Calculated properties

1. amorphous Ga-Zn oxide (Ga:Zn = 2:1), Ga atom (bonded to 4 O; 3.25 Å from the defect) (the lower in coupling of 2 such) at an O vacancy holding two H (charge 0; as two H on metals; the missing O was bonded to 2 Ga and 1 Zn; nearest metals Ga at 2.0 Å, Zn at 2.0 Å, Ga at 2.3 Å, Ga at 3.2 Å and Ga at 3.2 Å): HSE06 on r2SCAN geometries (remark: such values missed their lab check; a learned potential made the glass) C_Q (e²qQ/h) of ⁷¹Ga 7.3 MHz